DFT results

At the WC level, a neutral missing chlorine atom in orthorhombic LiCl (Immm, orthorhombic) ((110)-oriented, in-plane biaxial strain of -2%, supercell size 32 atoms) shows a net magnetic moment of the simulation cell (spin only) of 1 Bohr magnetons and a largest local spin magnetic moment μ_spin of 0.125 Bohr magnetons.

According to PET-MAD-S 1.6+D3(BJ) (machine-learned potential), a neutral missing tin atom in monoclinic Sn2GeSe6 (C2/m, monoclinic) (27-atom cell, chemical potentials of the pure elements) has an E_f of 2.23 eV.

According to r2SCAN, P substituting for O (next to 2 Ti) in Ba2TiNbO6 (Cmmm) (1 in 18) has an electronic DOS in a window of about ±0.4 eV centered on the Fermi energy of 0.186 states/eV per atom.

According to PBE, a neutral lithium-on-tin antisite (next to 13 Li and 1 Sn) in orthorhombic Li7Sn2 (Cmmm, orthorhombic) (36-site supercell) has an electronic DOS in a window of about ±0.4 eV centered on the Fermi energy of 0.229 states/eV per atom.

According to PBE, the (100) facet of orthorhombic PbCaO2 (Pmma, orthorhombic) (9.8 Å thin film) has an IP of 3.38 eV.

At the PBEsol level, orthorhombic CoNi3Si8 (Cmmm, orthorhombic) shows an electronic DOS in a window of about ±0.4 eV centered on the Fermi energy of 0.203 states/eV per atom.

At the PBEsol level, the (010) facet of orthorhombic Nb2WVO8 (Cmm2, orthorhombic) (6.8 Å thin film) (remark: not the ground state; doubtful) shows an electronic DOS in a window of about ±0.2 eV centered on the Fermi energy of 0.458 states/eV per atom and a largest local spin magnetic moment μ_spin of 1.263 Bohr magnetons.

According to HSE06@PBE, the (11-20) facet of trigonal CdMgS2 (P3m1, trigonal) (6.1 Å thin film) has an IP of 6.89 eV.

At the PBE+D3(BJ) level, a nanosheet of β-GaSe (P63/mmc, hexagonal) (N = 3 layers) shows a cleaving energy of 0.31 J m-2.

At the r2SCAN level, a (10-10) slab of MgCd2Zn3O6 (film thickness ca. 10 Å, Miller–Bravais indices {11-20} in the hexagonal parent, Cu substitution at the outermost Cd positions) shows a total magnetic moment per atom of 0.08 μB/atom.

At the rVV10 level, a neutral Mo-on-W antisite (site 2 of 2) in W3MoS8 (P-6m2) (36-atom cell, from the pure elements) shows an E_f of -0.23 eV.

At the PBE level, a neutral silicon-on-germanium antisite in cubic Si4GeC3 (P-43m, cubic) (32-site supercell) shows an avg. 1NN radial relaxation around the defect (+ outward, − inward) of -0.022 Å and a maximum displacement of a host atom from its unrelaxed position of 0.022 Å.

According to PBEsol, a neutral missing nitrogen atom (site 2 of 3) in orthorhombic HfTi3N4 (Pmmm, orthorhombic) (32-atom cell, chemical potentials of the pure elements) has an E_f of 3.04 eV.

According to r2SCAN, BaSr3Al2Nb2O12 (I4mm) (remark: doubtful: the cell and its end members may not have kept one structure) has an enthalpy of mixing ΔH_mix from the P4/mmm end members Sr2AlNbO6 and Ba2AlNbO6 of 2.839 meV/atom.

At the r2SCAN level, the (001) facet of rock-salt YbTe (9.3 Å thin film) shows an avg. NN distance rNN of 3.088 Å, a vertical distance between the film's topmost and bottommost nuclei of 6.458 Å and a closest atom–atom distance of 3.035 Å.

At the PBE+D3(BJ) level, a nanosheet of trigonal Hf2TeSe3 (P-3m1, trigonal) (N = 2 layers) shows an avg. NN distance rNN of 2.706 Å, a thickness t measured between outermost atomic centres of 10.07 Å and a mean interlayer distance of 6.303 Å.

At the PBE level, a neutral O vacancy in rutile SnO2 (P42/mnm) (24-atom cell, Sn-rich) (remark: doubtful: it includes the strain energy of another functional's geometry) shows an E_f of 1.46 eV.

At the PW91 level, orthorhombic Hf3TiC4 (Cmmm, orthorhombic) shows an electronic DOS in a window of about ±0.4 eV centered on the Fermi energy of 0.157 states/eV per atom.

At the r2SCAN level, monoclinic GeSiO4 (P21/c, monoclinic) (remark: doubtful: it includes the strain energy of another functional's geometry) shows an E_f of -2.36 eV per atom.

At the AM05 level, the neutral phosphorus self-interstitial in orthorhombic NbPS (Immm, orthorhombic) (30-atom cell, chemical potentials of the pure elements) (remark: doubtful: it includes the strain energy of another functional's geometry) shows an E_f of 2.91 eV.

At the PBE level, the (11-20) facet of trigonal MgZn2O3 (P3m1, trigonal) (9.8 Å thin film) shows a specific surface energy of 1.01 J m-2.

At the PBEsol level, the (0001) facet of hexagonal Mo3InTe3 (P63/m, hexagonal) (6.8 Å thin film) shows an E_vac − EF of 4.34 eV.

At the r2SCAN level, Mg3ZnCd4S8 (Pm) (remark: doubtful: it includes the strain energy of another functional's geometry) shows an enthalpy of mixing ΔH_mix from the Pm end members Mg3Zn5S8 and Mg3Cd5S8 of 8.028 meV/atom.

At the PBE level, a neutral missing barium atom in tetragonal Ba2ZrSnO6 (I4/m, tetragonal) (30-site supercell) (remark: doubtful: the moment doesn't fit the electron count, so bands are partly filled on this k-mesh) shows a net magnetic moment of the simulation cell (spin only) of 1.102 Bohr magnetons and a largest local spin magnetic moment μ_spin of 0.088 Bohr magnetons.